First-principles data

r2SCAN+D4 gives monoclinic HfTeSe (P21/m) a bulk elastic modulus of 25 GPa.